crystal; case; method; remark; partial-Hessian imaginary frequency (remaining host atoms fixed) [cm⁻¹]; distance between the attacked Si and the leaving C [Å]; separation between the Si under attack and the incoming molecule's N [Å]; distance d(N–H) between the molecule's N and the H being transferred [Å]; distance between the leaving C and the transferred H [Å]
amorphous Si₃₆N₂₂C₂₈H₅₄ (SiCN:H, [H] = 39 at.%); reaction Si-CH3 + NH3 → Si-NH2 + CH4 of one molecule with one Si-CH3 bond, at one 1.86 Å bond picked for a low transition state, with the attacked Si bonded to 2 N and 2 C, and the leaving C to 3 H and 1 Si at angles of 110°, 111° and 112° to the bond, at the transition state; r2SCAN+rVV10; the glass is a bond-switching model; 1249; 2.32; 1.87; 1.21; 1.50